First-principles data

[GGA-PBEsol] Si(100)-(2×1), with one H on each dimer atom, band of the C-C stretch of CH bonded to two C (mixed with the bend of CH bonded to two C; the highest in wavenumber of 4 such; 2 modes per cell) at the reacting site after the step Si-H* + SiPh(OMe)3 → Si-SiPh(OMe)2* + MeOH, 1.2 nm² cell (remark: the product may have lower forms): mean length of the stretching bonds = 1.396 Å
[rev-vdW-DF2] hydroxylated (0001) surface of α-Al2O3 at a bridging OH coverage of 15.3 nm⁻², band of the symmetric Si-C stretch of CH3 bonded to Si (one mode per cell) at the reacting site before the step O-SiMe3* + TiCl4 → O-TiCl3* + SiMe3Cl (earlier: SiMe3(NMe2) binds at O-H and loses NMe2 as HNMe2), 1.4 nm² surface cell: mean length of the stretching bonds = 1.894 Å
[r²SCAN+rVV10] Ir(111) (clean), band of the symmetric Mo-F stretch of F bonded to Ir and Mo (mixed with the skeletal bend at Mo bonded to five F and Ir; the higher in wavenumber of 2 such; one mode per cell) at the reacting site after the step MoF6 → MoF5* + F*, 1.0 nm² surface cell (remark: the product may have lower forms): mean length of the stretching bonds = 2.140 Å, Cartesian force constant between the bond's two atoms (along the bond) = 1.9 eV/Å², share of the named motion in the band = 37 %
[GGA-PBEsol] 4H-SiC(0001) passivated with one OH group per surface silicon, band of the antisymmetric Mo-O stretch of O bonded to Mo (mixed with the Si-O stretch of O bonded to Mo and Si; one mode per cell) at the reacting site after the step O-H* + MoO2Cl2 → O-MoO2Cl* + HCl, 1.0 nm² surface cell (remark: an idealized termination; the product may have lower forms): mean length of the stretching bonds = 1.687 Å
[GGA-PBEsol] bare Rh(111), band of the symmetric Ru-C stretch of CH bonded to two C and Ru (one mode per cell) at the reacting site after the step RuCp2 → Ru(C5H5)* + C5H5*, 1.0 nm² cell (remark: the product may have lower forms): mean length of the stretching bonds = 2.218 Å
[GGA-PBEsol] ZrO2(-111) (monoclinic, hydroxylated, 4.5 bridging OH/nm²), band of the Hf-Cl stretch of Cl bonded to Hf (mixed with the antisymmetric Zr-O stretch of O bonded to Hf and two Zr; one mode per cell) at the reacting site after the step O-H* + HfCl4 → O-HfCl3* + HCl, 1.3 nm² surface cell (remark: the product may have lower forms): mean length of the stretching bonds = 2.371 Å
[r²SCAN+rVV10] a-HfO2 surface at a coverage of 6.7 F atoms per nm², band of the antisymmetric Hf-F stretch of F bonded to two Hf (one mode per cell), 1.2 nm² surface cell (remark: one small patch, and a learned potential made the glass): mean length of the stretching bonds = 2.118 Å, Cartesian force constant between the bond's two atoms (along the bond) = 6.6 eV/Å², share of the named motion in the band = 79 %
[rev-vdW-DF2] Mo(110) (clean), band of the C-H stretch of CH3 bonded to In and Mo (the higher in wavenumber of 2 such; one mode per cell) at the reacting site after the step InMe3 → InMe2* + Me*, 1.1 nm² surface cell (remark: the product may have lower forms): mean length of the stretching bonds = 1.102 Å
[rev-vdW-DF2] α-cristobalite SiO2(101) surface with 4.9 single silanol groups per nm², band of the Mo-O stretch of O bonded to Mo (the lower in wavenumber of 2 such; one mode per cell) at the reacting site after the step O-SiMe3* + MoO2Cl2 → O-MoO2Cl* + SiMe3Cl (earlier: SiMe3(NMe2) binds at O-H and loses NMe2 as HNMe2), 1.6 nm² surface cell (remark: the product may have lower forms): mean length of the stretching bonds = 1.708 Å
[rev-vdW-DF2] otherwise H-covered Si0.25Ge0.75(001)-2×1, band of the antisymmetric Si-B stretch of BH2 bonded to two Si (mixed with the motion of the slab's own bonds; one mode per cell) at the reacting site after the step B2H6(g) → BH3* + BH3(g) (at the two atoms of one dimer (bare Si and bare Si)), 2.5 nm² cell (remark: the product may have lower forms): mean length of the stretching bonds = 2.247 Å
[GGA-PBEsol] β-Si3N4(0001) surface terminated with 6.0 NH2 and 6.0 NH per nm², band of the symmetric N-H stretch of weakly hydrogen-bonded NH2 bonded to Si (2 modes per cell) at the reacting site after the step N-H* + HfI4 → N-HfI3* + HI, 1.5 nm² surface cell (remark: the product may have lower forms): mean length of the stretching bonds = 1.027 Å
[GGA-PBEsol] Si0.5Ge0.5(001)-2×1 (clean), band of the Si-Si stretch of SiH2 bonded to two Si (mixed with the Si-Si stretch of SiH3 bonded to Si; one mode per cell) at the reacting site after the step Si2H6(g) → Si2H5* + H* (at the two atoms of one dimer (bare Si and bare Si)), 2.5 nm² surface cell (remark: the product may have lower forms): mean length of the stretching bonds = 2.340 Å
[GGA-PBEsol] Ru(0001) (clean), band of the symmetric Ru-N stretch of N bonded to two C and two Ru (mixed with the motion of the slab's own bonds; one mode per cell) at the reacting site before the step NMe2* → MeN=CH2* + H* (earlier: NMe2 is adsorbed alone), 1.0 nm² surface cell: mean length of the stretching bonds = 2.118 Å
[GGA-PBEsol] amorphous InGaZnO4 slab bearing 6.9 OH per square nanometer of surface, band of the antisymmetric Si-C stretch of CH3 bonded to Si (mixed with the rock of CH3 bonded to Si; skeletal bend at Si bonded to two C, N and O; one mode per cell) at the reacting site before the step O-H* + O-SiMe2(NMe2)* → (O)2SiMe2* + HNMe2 (earlier: SiMe2(NMe2)2 binds at O-H and loses NMe2 as HNMe2), 1.2 nm² surface cell (remark: one small patch, and a learned potential made the glass): mean length of the stretching bonds = 1.860 Å
[rev-vdW-DF2] Al(111) (clean), band of the C-H stretch of CH3 bonded to N (the lower in wavenumber of 2 such; one mode per cell) at the reacting site after the step SiMe3(NMe2) → SiMe3* + NMe2*, 1.1 nm² surface cell (remark: the product may have lower forms): mean length of the stretching bonds = 1.113 Å
[GGA-PBEsol] O-capped TiN(111), 1 ML O at next-layer N sites, H on one O in three, band of the antisymmetric C-H stretch of CH3 bonded to Si (6 modes per cell) at the reacting site after the step O-H* + SiMe3(NMe2) → O-SiMe3* + HNMe2, 0.9 nm² surface cell (remark: an idealized termination; the product may have lower forms): mean length of the stretching bonds = 1.103 Å
[HSE06-D3(BJ)] bare MgO(100), band of the symmetric N-C stretch of CH3 bonded to N (one mode per cell) at the reacting site after the step SiMe3(NMe2) → SiMe3* + NMe2*, 1.4 nm² cell (remark: the product may have lower forms): mean length of the stretching bonds = 1.431 Å
[rev-vdW-DF2] H-capped In0.5Ga0.5P(001)-(2×2), band of the Zn-C stretch of CH3 bonded to Zn (one mode per cell) at the reacting site after the step Zn(CH3)2(g) + H* → ZnCH3* + CH4(g) (at a surface P atom; with one H on each dimer), 1.3 nm² surface cell (remark: the product may have lower forms): mean length of the stretching bonds = 1.929 Å
[GGA-PBEsol] W(110) (clean), band of the S-C stretch of CH2 bonded to C and S (one mode per cell) at the reacting site after the step EtSH → SEt* + H* (EtSH dissociates at a bond to H), 1.1 nm² surface cell (remark: the product may have lower forms): mean length of the stretching bonds = 1.845 Å
[r²SCAN+rVV10] saturated AlN(10-10) with one Al–OH bond per topmost Al and one N–H bond per topmost N, band of the antisymmetric Al-N stretch of NH bonded to three Al (2 modes per cell) at the reacting site before the step O-H* + MoO2Cl2 → O-MoO2Cl* + HCl, 0.9 nm² surface cell: mean length of the stretching bonds = 1.887 Å, Cartesian force constant between the bond's two atoms (along the bond) = 9.6 eV/Å²
[r²SCAN+rVV10] bare Co(0001), band of the symmetric Mo-F stretch of F bonded to two Co and Mo (mixed with the symmetric Co-F stretch of F bonded to two Co and Mo; one mode per cell) at the reacting site after the step MoF6 → MoF5* + F*, 0.8 nm² cell (remark: the product may have lower forms): mean length of the stretching bonds = 2.145 Å, Cartesian force constant between the bond's two atoms (along the bond) = 3.9 eV/Å², share of the named motion in the band = 63 %